PBE0-D3(BJ)/SMD//B3LYP-D4 with no outer waters gives the aqueous conversion of [RuO2(H2O)4]²⁺ (octahedral, triplet) to [RuO2(H2O)4]²⁺ (octahedral, singlet) (remark: not checked against measurements) a change in standard Gibbs free energy at 25 °C of 26.3 kJ mol⁻¹. r2SCAN-D4/SMD//B3LYP-D4 with no outer waters gives the aqueous conversion of [CdCl(OH)(H2O)3] (distorted trigonal bipyramidal, singlet) to [CdCl(OH)(H2O)] (T-shaped, singlet) (balanced by liquid water) (remark: not checked against measurements) a change in standard Gibbs free energy at 25 °C of 12.0 kJ mol⁻¹. ωB97M-V/SMD//B3LYP-D4 with no outer waters predicts that the aqueous conversion of [Zn(C2HO4)(H2O)4]⁺ (octahedral, singlet, ligand bound by 2 carboxyl O, protonated at carboxyl O) to [Zn(C2HO4)(H2O)3]⁺ (trigonal bipyramidal, singlet, ligand bound by 2 carboxyl O, protonated at carboxyl O) (balanced by liquid water; ligand, in any protonation state: oxalate) (remark: not checked against measurements) has a change in standard Gibbs free energy at 25 °C of 11.5 kJ mol⁻¹. r2SCAN-D4/SMD//B3LYP-D4 with no outer waters predicts that the aqueous conversion of [Si(C6H5O3)(OH)4]⁻ (trigonal bipyramidal, singlet, ligand bound by 1 phenolic O) to [SiO(C6H5O3)(OH)2]⁻ (tetrahedral, singlet, ligand bound by 1 phenolic O) (balanced by liquid water; ligand, in any protonation state: maltolate) (remark: not checked against measurements) has a change in standard Gibbs free energy at 25 °C of 7.6 kJ mol⁻¹. r2SCAN-D4/SMD//B3LYP-D4 with no outer waters gives the aqueous conversion of [TiF(OH)4]⁻ (trigonal bipyramidal, singlet) to [TiOF(OH)2(H2O)]⁻ (trigonal bipyramidal, singlet) (balanced by liquid water) (remark: not checked against measurements) a change in standard Gibbs free energy at 25 °C of 13.4 kJ mol⁻¹. ωB97M-V/SMD//B3LYP-D4 with no outer waters gives the aqueous conversion of [Al(H2P2O7)(H2O)5]⁺ (octahedral, singlet, ligand bound by 1 phosphoryl O, protonated at phosphoryl O ×2) to [Al(H2P2O7)(H2O)4]⁺ (octahedral, singlet, ligand bound by 2 phosphoryl O, protonated at phosphoryl O ×2) (balanced by liquid water; ligand, in any protonation state: pyrophosphate) (remark: not checked against measurements) a change in standard Gibbs free energy at 25 °C of -20.9 kJ mol⁻¹. LC-ωPBE-D3(BJ)/SMD//B3LYP-D4 with no outer waters gives the octahedral-to-trigonal-bipyramidal conversion [CdCl2(H2O)4] → [CdCl2(H2O)3] in water (both S = 0) (balanced by liquid water) (remark: not checked against measurements) a change in standard Gibbs free energy at 25 °C of -11.1 kJ mol⁻¹. LC-ωPBE-D3(BJ)/SMD//B3LYP-D4 with no outer waters predicts that the aqueous conversion of [Zn(C5H5N)(H2O)5]²⁺ (octahedral, singlet, ligand bound by 1 ring N) to [Zn(C5H5N)(H2O)4]²⁺ (trigonal bipyramidal, singlet, ligand bound by 1 ring N) (balanced by liquid water; ligand, in any protonation state: pyridine) (remark: not checked against measurements) has a change in standard Gibbs free energy at 25 °C of -0.1 kJ mol⁻¹. ωB97M-V/SMD//B3LYP-D4 with 12 explicit outer waters and a learned potential's vibrations gives the aqueous conversion of [Zn(C3H5O3)(H2O)5]⁺ (octahedral, singlet, ligand bound by 1 carboxyl O, protonated at alcohol O) to [Zn(C3H5O3)(H2O)4]⁺ (octahedral, singlet, ligand bound by 1 alcohol OH and 1 carboxyl O, protonated at coordinated alcohol O) (balanced by liquid water; ligand, in any protonation state: L-lactate) (remark: not checked against measurements; unsure by about 10 kJ/mol) a change in standard Gibbs free energy at 25 °C of 3.0 kJ mol⁻¹. r2SCAN-D4/SMD//B3LYP-D4 with no outer waters gives the aqueous conversion of C4H5O4⁻ (singlet, protonated at carboxyl O) to C4H5O4⁻ (singlet, closed by a hydrogen bond from an acidic OH to another of its oxygens, protonated at carboxyl O) (ligand, in any protonation state: succinate) (remark: not checked against measurements) a change in standard Gibbs free energy at 25 °C of -23.4 kJ mol⁻¹. ωB97M-V/SMD//B3LYP-D4 with no outer waters gives the aqueous conversion of [ZrCl(OH)4(H2O)]⁻ (distorted octahedral, singlet) to [ZrCl(OH)4]⁻ (trigonal bipyramidal, singlet) (balanced by liquid water) (remark: not checked against measurements) a change in standard Gibbs free energy at 25 °C of 2.9 kJ mol⁻¹. ωB97M-V/SMD//B3LYP-D4 with no outer waters predicts that the aqueous conversion of [Ca(HPO4)(H2O)7] (dodecahedral, singlet, ligand bound by 1 phosphoryl O, protonated at phosphoryl O) to [Ca(HPO4)(H2O)6] (pentagonal bipyramidal, singlet, ligand bound by 1 phosphoryl O, protonated at phosphoryl O) (balanced by liquid water; ligand, in any protonation state: phosphate) (remark: not checked against measurements) has a change in standard Gibbs free energy at 25 °C of -5.0 kJ mol⁻¹.